Computed values

* Lu2AsTe [No. 187]: PET-OMAD-S (machine-learned potential) V/N 25 Å³/atom